First-principles data

When a neutral interstitial O atom in rock-salt InN (No. 225) (simulation box of 32 atoms) is calculated with r²SCAN+D4, the DOS within ~0.4 eV of EF is 0.005 states/eV per atom.
We ran DFT-PBE on Cd at the Pd position (11-fold site) in orthorhombic Pt3Pd3GeSi2 (No. 38) (with 16.7% cadmium) and found that its DOS within ~0.4 eV of EF is 0.188 states/eV per atom.
We ran r²SCAN+rVV10 on GeSiCSn (P3m1) and found that its DOS within ~0.4 eV of EF is 0.058 states/eV per atom.
When C at the N position (next to 3 Nb and 3 Ta) in hexagonal Ta2Nb3N5 (No. 187) (with 6.67% carbon) is calculated with DFT-PBE (remark: doubtful), the DOS within ~0.4 eV of EF is 0.181 states/eV per atom.